Simulation summary

| Formula | Symmetry | Functional | Result |
|---|---|---|---|
| IrSnP | P21/c | r2SCAN meta-GGA | Vzz(Ir) -3.32 ×10²¹ V/m²; electric field gradient asymmetry η at the iridium nucleus 0.69; unsigned quadrupole coupling constant (QCC) of Ir 65.5 MHz; max. NQR freq. (Ir) 35.3 MHz |
| LiPtBi2 | P-3m1 | r2SCAN meta-GGA | Vzz(Pt) 5.72 ×10²¹ V/m²; electric field gradient asymmetry η at the platinum nucleus 0.00 |
| PtCu2Au8 | C2/m | r2SCAN meta-GGA | Vzz(Pt) 2.14 ×10²¹ V/m²; electric field gradient asymmetry η at the platinum nucleus 0.78 |
| Ir2TiSn | I4/mmm | r2SCAN meta-GGA | Vzz(Ir) -0.50 ×10²¹ V/m²; electric field gradient asymmetry η at the iridium nucleus 0.00; unsigned quadrupole coupling constant (QCC) of Ir 9.85 MHz; max. NQR freq. (Ir) 4.93 MHz |
| Ag2HgTcF8 | P2/m | r2SCAN meta-GGA | Vzz(Hg) -42.2 ×10²¹ V/m²; electric field gradient asymmetry η at the mercury nucleus 0.60; unsigned quadrupole coupling constant (QCC) of Hg 395 MHz; max. NQR freq. (Hg) 209 MHz |
| Pt2GaGe | Pmmn | r2SCAN meta-GGA | Vzz(Pt) -25.4 ×10²¹ V/m²; electric field gradient asymmetry η at the platinum nucleus 0.00 |
| Y2Cu3AuGe4 | P-4m2 | r2SCAN meta-GGA | Vzz(Au) -4.85 ×10²¹ V/m²; electric field gradient asymmetry η at the gold nucleus 0.00; unsigned quadrupole coupling constant (QCC) of Au 64.2 MHz; max. NQR freq. (Au) 32.1 MHz |
| PtAuSn4 | P4/mmm | r2SCAN meta-GGA | Vzz(Au) -1.49 ×10²¹ V/m²; electric field gradient asymmetry η at the gold nucleus 0.00; unsigned quadrupole coupling constant (QCC) of Au 19.7 MHz; max. NQR freq. (Au) 9.84 MHz |